compound; system; functional; remark; result
interstitial H in the Ti(0001) subsurface; 1.9 H atoms/nm², most stable site 2.15 to 4.3 Å deep; RPBE on rescaled rev-vdW-DF2 geometries; "the same calculation in rev-vdW-DF2 missed its lab check on pure metals; magnetic, but relaxed without spin"; energy relative to adsorbed H 0.64 eV
FeF3(01-12) at its fivefold site; reaction Fe* + F* + SiBr4(g) → FeBr* + SiFBr3(g) at a top Fe atom (originally bonded to 5 F), 1.33 nm² cell; RPBE//r²SCAN+rVV10; "not checked against measurements; a state may be metastable"; reaction energy of the ligand's uptake -0.39 eV